DFT results

Task: estimate the EAM (force field) result for Fe2Pt4Pd3 (C2/m).
Answer: lowest zone-centre optic mode frequency (negative when imaginary) 67.49 1/cm

Task: estimate the SevenNet-l3i5 (machine-learned potential) result for Gd2ZrO5 (Cmcm).
Answer: lowest zone-centre optic mode frequency (negative when imaginary) 79.02 1/cm

Task: estimate the PBEsol result for MgHf4In5 (P4/mmm).
Answer: lowest zone-centre optic mode frequency (negative when imaginary) 21.47 1/cm

Q: What does PBEsol give for Nb₂TiVO₈ (Cmmm)?
A: The lowest zone-centre optic mode frequency (negative when imaginary) is 108.4 1/cm.

Q: What does MACE-MPA-0 (machine-learned potential) give for TiVAs (P4/nmm)?
A: The lowest zone-centre optic mode frequency (negative when imaginary) is 106.3 1/cm.

Task: estimate the LDA result for NaIn₂I₃ (Immm).
Answer: lowest zone-centre optic mode frequency (negative when imaginary) 12.90 1/cm

Q: What does PET-MAD-S 1.6 (machine-learned potential) give for Fr₂Te₃ (Cmc2₁)?
A: The lowest zone-centre optic mode frequency (negative when imaginary) is 19.99 1/cm.

Task: estimate the PET-MAD-S 1.6 (machine-learned potential) result for MgRh₃In₂ (P4/mmm).
Answer: lowest zone-centre optic mode frequency (negative when imaginary) 86.44 1/cm

Task: estimate the rVV10 result for ordered BiSbS₀.₅Te₂.₅ (P2/m).
Answer: lowest zone-centre optic mode frequency (negative when imaginary) 25.95 1/cm

Task: estimate the PET-MAD-S 1.6 (machine-learned potential) result for FrK₂As (Fm3̄m).
Answer: lowest zone-centre optic mode frequency (negative when imaginary) 43.14 1/cm

Q: What does PBEsol give for SrInP (P4/nmm)?
A: The lowest zone-centre optic mode frequency (negative when imaginary) is 53.82 1/cm.

Task: estimate the EAM (force field) result for TaMo₇ (R3̄m).
Answer: lowest zone-centre optic mode frequency (negative when imaginary) 128.2 1/cm

Q: What does PBEsol give for AgPSe (Pnma)?
A: The lowest zone-centre optic mode frequency (negative when imaginary) is -60.51 1/cm.

Q: What does PBEsol give for Pb₂SnSTe₂ (P3̄m1)?
A: The lowest zone-centre optic mode frequency (negative when imaginary) is 39.85 1/cm.

Q: What does PET-OMAD-S (machine-learned potential) give for Ta2WMo6 (C2/m)?
A: The lowest zone-centre optic mode frequency (negative when imaginary) is 129.8 1/cm.

Q: What does PBEsol give for VRh₄Pt₄ (I4/mmm)?
A: The lowest zone-centre optic mode frequency (negative when imaginary) is 104.7 1/cm.